At the r2SCAN meta-GGA level, Ta$_{2}$Pt$_{9}$Cu in P4/mmm shows a bulk modulus B$_{0}$ of 261 GPa.
According to r2SCAN meta-GGA, Zr$_{6}$NiSb$_{2}$ in P-62m has a bulk modulus B$_{0}$ of 121 GPa.
At the r2SCAN meta-GGA level, Hf$_{6}$Ru$_{7}$Ga$_{16}$ in Fm-3m shows a bulk modulus B$_{0}$ of 155 GPa.
At the r²SCAN+U level, orthorhombic PrFeO$_{3}$ shows a bulk modulus B$_{0}$ of 180 GPa.
According to r2SCAN meta-GGA, Ti$_{2}$NbB$_{4}$ in Immm has a bulk modulus B$_{0}$ of 250 GPa.
At the r2SCAN meta-GGA level, RbYO2 in R-3m shows a bulk modulus B$_{0}$ of 88 GPa.
According to r²SCAN+U, MgFeP$_{4}$O$_{12}$ in C2/c has a bulk modulus B$_{0}$ of 69 GPa.
According to r²SCAN+rVV10, PdPtSe$_{4}$ in C2/m has a bulk modulus B$_{0}$ of 57 GPa.
At the r2SCAN meta-GGA level, Li$_{2}$PdO$_{2}$ in Immm shows a bulk modulus B$_{0}$ of 102 GPa.
At the r²SCAN+U level, thortveitite-type dimanganese diphosphate in C2/m shows a bulk modulus B$_{0}$ of 126 GPa.
According to r2SCAN meta-GGA, Sr$_{3}$Mg$_{3}$Zn$_{8}$ in Immm has a bulk modulus B$_{0}$ of 45 GPa.
At the r2SCAN meta-GGA level, Co$_{2}$Ni$_{2}$Rh in C2/m shows a bulk modulus B$_{0}$ of 226 GPa.
According to r2SCAN meta-GGA, Ca$_{6}$Zn$_{5}$Al in Cmmm has a bulk modulus B$_{0}$ of 37 GPa.
At the r2SCAN meta-GGA level, AgPd$_{2}$S$_{3}$ in P-3m1 shows a bulk modulus B$_{0}$ of 68 GPa.
According to r2SCAN meta-GGA, CaHfN2 in R-3m has a bulk modulus B$_{0}$ of 181 GPa.
At the r2SCAN meta-GGA level, La$_{2}$Rh$_{4}$Ge$_{3}$As in P-4m2 shows a bulk modulus B$_{0}$ of 140 GPa.
According to r²SCAN+U, NaNdFeWO$_{6}$ in P2$_{1}$ has a bulk modulus B$_{0}$ of 133 GPa.
According to r2SCAN meta-GGA, ScPtAs in F-43m has a bulk modulus B$_{0}$ of 130 GPa.
According to r2SCAN meta-GGA, dilithium hexafluorozirconate in P-31m has a bulk modulus B$_{0}$ of 66 GPa.
At the r2SCAN meta-GGA level, Nb$_{5}$Mo in Cmmm shows a bulk modulus B$_{0}$ of 187 GPa.
According to r²SCAN+rVV10, Ba2MnScTe5 in Cmc21 has a bulk modulus B$_{0}$ of 33 GPa.
According to r2SCAN meta-GGA, BiGaCrO$_{6}$ in P4$_{2}$nm has a bulk modulus B$_{0}$ of 203 GPa.
According to r2SCAN meta-GGA, Y$_{4}$CoRh$_{3}$ in P4/mmm has a bulk modulus B$_{0}$ of 104 GPa.
According to r2SCAN meta-GGA, α-silver orthovanadate has a bulk modulus B$_{0}$ of 71 GPa.